{"formula": "BaInBi", "sg": "Pnma", "case": "neutral In vacancy, In-rich", "xc": "r2SCAN+rVV10", "formation energy [eV]": 0.93}
{"formula": "Ta3MoCo2", "sg": "Fmm2", "case": "(001) surface, no spin", "xc": "r²SCAN", "surface energy [J/m2]": 3.01}
{"formula": "Heusler CeCu2In", "case": "compare: mixture", "xc": "LDA against the same mixture relaxed again", "energy in LDA above the mixture of its competing phases [meV per atom]": 13}
{"formula": "TbDy2Pd", "sg": "Pnma", "xc": "r²SCAN", "bulk modulus [GPa]": 53}
{"formula": "Cs2CO3 (caesium carbonate)", "sg": "P21/c", "case": "(100) slab", "xc": "band alignment in G0W0 (on r2SCAN's bands)", "ionisation energy by G0W0 at the most stable face [eV]": 5.97, "electron affinity by G0W0 at the most stable face [eV]": -0.66}
{"formula": "Hf2CuAl3", "sg": "R-3m", "case": "(02-21) slab", "xc": "r²SCAN", "work function [eV]": 4.08}
{"formula": "Ba2MgB6O12", "sg": "R-3", "case": "(01-15) surface", "xc": "band alignment in G0W0 (on r2SCAN's bands)", "ionisation energy by G0W0 at the most stable face [eV]": 8.77, "electron affinity by G0W0 at the most stable face [eV]": 0.10}
{"formula": "Pb3TiO5", "sg": "P21", "case": "In atom occupying a Ti lattice site", "xc": "r2SCAN, against HSE06's band edges", "defect's acceptor level, above the valence-band top [eV]": 0.61, "peak of the defect's emission [eV]": 2.12, "defect's classical barrier to capture [eV]": 1.35}
{"formula": "Zr3Al3C5", "sg": "P63/mmc", "xc": "LDA", "shear modulus [GPa]": 167, "Young's modulus [GPa]": 399, "experiment": "shear modulus 157 GPa (ceramic), Young's modulus 374 GPa (ceramic)"}
{"formula": "Sc3MgN", "sg": "Pm-3m", "xc": "r²SCAN", "density [g/cm³]": 3.13, "energy above competing phases [meV/atom]": -4, "cohesive energy [eV/atom]": 4.62, "states at Fermi level [per eV per atom]": 0.77}
{"formula": "Nb2CBi2", "sg": "R-3m", "xc": "r²SCAN", "magnetic moment [μB/atom]": 0.00}
{"formula": "HgCo(SeCN)4 (cobalt mercury tetraselenocyanate)", "sg": "I-4", "xc": "r2SCAN+rVV10", "calculated band gap [eV]": 1.76}